Computed values

According to GGA-PBEsol, ordered Ba0.5Sr0.5HfO3 in P4/mmm (+1.5% (110) biaxial strain, out-of-plane dimension fixed) has a ⟨dNN⟩ of 2.245 Å, a min. Hf–1NN distance of 2.063 Å and a maximum first-shell bond length around hafnium of 2.123 Å.
At the GGA-PBE level, PtNi3Ti2Si2 in Pm (+2.4% strain along [001], no Poisson relaxation) shows a ⟨dNN⟩ of 2.459 Å, a min. Pt–1NN distance of 2.457 Å and a maximum first-shell bond length around platinum of 2.983 Å.
At the GGA-PBEsol level, NaKHgTe2 in P-4m2 (on the lattice of NaAgHgTe2) shows a ⟨dNN⟩ of 2.861 Å and an average distance from the K site to its 8 nearest neighbors of 3.172 Å.
According to GGA-PBEsol, BaAl2HfO6 in R32 (keeping the BaAl2TiO6 lattice) has a ⟨dNN⟩ of 1.988 Å and an average distance from the Hf site to its 3 nearest neighbors of 2.035 Å.
At the GGA-PBE level, BaAlSiH in P3m1 (+1% (0001) biaxial strain, out-of-plane dimension fixed) shows a ⟨dNN⟩ of 2.164 Å, a min. Si–1NN distance of 2.558 Å and a maximum first-shell bond length around silicon of 2.558 Å.
At the r²SCAN level, potassium calcium iodide in P4/mbm (keeping the KSrI3 lattice) shows a ⟨dNN⟩ of 3.346 Å and an average distance from the Ca site to its 6 nearest neighbors of 3.206 Å.
At the GGA-PBEsol level, tantalum diphosphide in C2/m (keeping the MoP2 lattice) shows a ⟨dNN⟩ of 2.368 Å and an average distance from the Ta site to its 11 nearest neighbors of 2.659 Å.
According to GGA-PBEsol, In2TlGaTe4 in I222 (-3.6% (100) biaxial strain, out-of-plane dimension fixed) has a ⟨dNN⟩ of 2.849 Å, a min. In–1NN distance of 2.799 Å and a maximum first-shell bond length around indium of 3.454 Å.